Simulation summary

triclinic Pd2Ca13 (space group #2)
functional: DFT (r2SCAN)
field gradient Vzz (Pd): 0.49 ×10²¹ V/m²
field gradient's asymmetry (Pd): 0.60
quadrupole coupling size (Pd): 7.85 MHz
highest NQR line (Pd): 2.22 MHz

monoclinic Zn2Ir3Hf2 (space group #12)
functional: DFT (r2SCAN)
formation energy: -0.7 eV per atom